formula, symmetry, theory, density ρ [g/cc], formation energy ΔEcp relative to the most competing phases [meV/atom], energy of cohesion [eV/atom]
Pb2SnO6, "C2/m, No. 12", DFT (r2SCAN), 8.27, 56, 4.05